formula & method & remark & E$_{b}$ of the adatom relative to the free atom (negative = bound) [eV] \\
\hline
individual Co adatom on Cu(111) at +3% (tensile) in-plane biaxial strain & RPBE & the same calculation in r2SCAN+rVV10 missed its lab check on metal adatoms & -2.347 \\